α-cristobalite SiO2(101) with 4.9 single silanols per nm², band of the O-C stretch of CH2 bonded to C and O (the highest in wavenumber of 3 such; one mode per cell) at the reacting site after the step O-H* + Hf(OEt)4 → O-Hf(OEt)3* + EtOH, 1.6 nm² cell | r2SCAN+rVV10 (remark: the product may have lower forms) | average length of the stretching bonds 1.409 Å | longitudinal interatomic force constant (Cartesian IFC) of the bond 20.0 eV/Å² | weight of the assigned motion in the band 46 %
amorphous Si3N4 with 4.3 NH2 and 4.3 NH per nm², band of the symmetric N-H stretch of hydrogen-bonded NH2 bonded to Si (one mode per cell) at the reacting site after the step N-H* + Hf(NMe2)4 → N-Hf(NMe2)3* + HNMe2, 1.2 nm² cell | rev-vdW-DF2 (remark: one small patch, and a learned potential made the glass; the product may have lower forms) | average length of the stretching bonds 1.018 Å